1. reaction Ru(CH2CHCHCH2)(PhEt)* + O* → Ru(CH2CHCHCH2)* + cyclo[C(CH2CH3)CH(O)CHCHCHCH]* on Ru(10-11), PhEt: ethylbenzene: r²SCAN+rVV10//rev-vdW-DF2 (remark: this method puts whole depositions too far uphill) reaction energy (each species adsorbed separately) 0.93 eV
2. reaction CH3N* → CH3* + N* on Ru/Si-terminated CsCl-type RuSi(110): r²SCAN+rVV10//rev-vdW-DF2 (remark: not checked against measurements) reaction energy (each species adsorbed separately) 0.80 eV